First-principles data

- Fe₂Co₂PdPtNi₂ (R3m), superlattice with a 1 + 1 repeat: PET-OMat-S (machine-learned potential) ΔH_f 0.03 eV atom⁻¹
- HfVRe (Imma): PBEsol ΔH_f -0.41 eV atom⁻¹
- SnSe₂, isolated sheet: r2SCAN (remark: doubtful: it includes the strain energy of another functional's geometry) ΔH_f -0.41 eV atom⁻¹
- ordered NaAgTe₀.₅Se₀.₅ (P4mm), superlattice with a 1 + 1 repeat: PBE ΔH_f -0.57 eV atom⁻¹